DFT results

| compound | symmetry | system | theory | remark | result |
|---|---|---|---|---|---|
| MgZrF6 | P4/mmm | +1.6% biaxial strain in the (001) plane | SevenNet-0 (machine-learned potential) | - | E_strain 6.118 meV per atom; average of the two in-plane principal stresses (tension taken as positive) 3.446 GPa |
| Mg2YSbO6 | R3 | - | WC | doubtful: it includes the strain energy of another functional's geometry | ΔE_f -2.53 eV atom⁻¹ |
| AuBGeS4 | I-4 | on the lattice of AgBGeS4 | PET-MAD-S 1.6 (machine-learned potential) | - | Voigt–Reuss–Hill shear modulus 22.36 GPa; Young's modulus E in the Hill approximation 60.08 GPa; single-crystal elastic constant C11 96.30 GPa; single-crystal elastic constant C12 45.57 GPa; single-crystal elastic constant C13 52.97 GPa; single-crystal elastic constant C33 81.20 GPa |
| Au3CuZr2 | P4mm, no. 99 | - | HSE06 | - | N(E) within ~0.2 eV of E_F 0.301 states/eV per atom |